Computed values

MgIr2Sn (P4/mmm)
functional: r2SCAN
Ir quadrupolar coupling constant CQ (absolute value): 206 MHz
highest Ir NQR frequency: 103 MHz

Ba3SrAm2Ir2O12 (P-4), 193Ir Mössbauer spectrum
functional: r2SCAN
Ir Mössbauer ΔEQ: -0.63 mm/s
zz component of the Ir electric-field-gradient tensor in its principal axis system: -3.82 ×10²¹ V/m²
asymmetry parameter η of the Ir EFG tensor: 0.64

amorphous HfSiO4, substitutional Cd impurity at the Si site (Cd_Si)
functional: HSE06
remark: this method missed its lab check; a learned potential made the glass; only 2 of 6 sites gave a value
standard deviation of the site distribution of vertical levels for the -1 to 0 transition, referenced to the valence band top: 0.12 eV

GaIn3N4 (#8)
functional: r2SCAN
electron-polaron mass m_pol: 0.064 m0
polaronic hole mass: 1.3 m0

AlAuCa (#129), Mössbauer signal from 197Au nuclei
functional: r2SCAN
Au Mössbauer ΔEQ: 0.35 mm/s
zz component of the Au electric-field-gradient tensor in its principal axis system: 3.26 ×10²¹ V/m²
asymmetry parameter η of the Au EFG tensor: 0.00

Cu3LaO4 (#223)
functional: r2SCAN
Curie–Weiss temperature: 24 K

Bi2Sn3Te2S4 (R-3m)
functional: HSE06+SOC
Seebeck coefficient α at 300 K without doping: -3 μV K⁻¹
Seebeck coefficient α at 900 K without doping: 9 μV K⁻¹

RhFe2Ba3O9 (#186)
functional: r2SCAN
Curie temperature: 336 K
mean-field critical temperature: 678 K
Curie–Weiss temperature: -732 K
bandwidth of spin-wave excitations: 93 meV
stiffness constant D in the magnon dispersion E = Dq²: 451 meV Å²
A_exch: 2.7 pJ/m